With harmonic transition-state theory on r²SCAN+rVV10//rev-vdW-DF2, we obtain for CH₂C* dissociation to CHC* + H* over the hexagonal MoSi₂(101̄1) surface with Si termination (remark: the same calculation in rev-vdW-DF2 missed its lab check on barriers) a log₁₀ of the forward rate constant k_f (s⁻¹) at 200 °C of -0.2, a log₁₀ of the forward rate constant k_f (s⁻¹) at 300 °C of 2.1, a log₁₀ of the forward rate constant k_f (s⁻¹) at 400 °C of 3.7 and a log₁₀(k_−1/s⁻¹), reverse step, per site with θ = 1 for each reacting adsorbate, T = 300 °C of -0.2. With harmonic transition-state theory on r²SCAN+rVV10//rev-vdW-DF2, we obtain for MoOF₄(a) → MoF₄(a) + O(a) on the Mo(110) facet (remark: the same calculation in rev-vdW-DF2 missed its lab check on barriers; the barrier may be too low, as DFT didn't follow the whole path; it probably has a faster way to split) a log₁₀ of the forward rate constant k_f (s⁻¹) at 200 °C of 11.4, a log₁₀ of the forward rate constant k_f (s⁻¹) at 300 °C of 11.6, a log₁₀ of the forward rate constant k_f (s⁻¹) at 400 °C of 11.8, a log₁₀(k_−1/s⁻¹), reverse step, per site with θ = 1 for each reacting adsorbate, T = 300 °C of 2.7 and a log10 of the probability of reaction per surface impingement from the gas at 300 °C of 0.0. Calculations on the SiCl₃N(CH₃)₂* → SiCl₂N(CH₃)₂* + Cl* step on the Si-terminated RhSi(011) slab (MnP prototype, axes b < a < c) with harmonic transition-state theory on RPBE//rev-vdW-DF2 (remark: the reactant is unbound in this method, so this means little) yield a log₁₀ of the forward rate constant k_f (s⁻¹) at 200 °C of 5.7, a log₁₀ of the forward rate constant k_f (s⁻¹) at 300 °C of 6.8 and a log₁₀ of the forward rate constant k_f (s⁻¹) at 400 °C of 7.7. With harmonic transition-state theory on r²SCAN+rVV10//rev-vdW-DF2, we obtain for BH₂Cl(a) → BH₂(a) + Cl(a) on the W(110) facet (remark: the same calculation in rev-vdW-DF2 missed its lab check on barriers) a log₁₀ of the forward rate constant k_f (s⁻¹) at 200 °C of 11.3, a log₁₀ of the forward rate constant k_f (s⁻¹) at 300 °C of 11.7, a log₁₀ of the forward rate constant k_f (s⁻¹) at 400 °C of 11.9, a log₁₀(k_−1/s⁻¹), reverse step, per site with θ = 1 for each reacting adsorbate, T = 300 °C of 2.1 and a log10 of the probability of reaction per surface impingement from the gas at 300 °C of 0.0.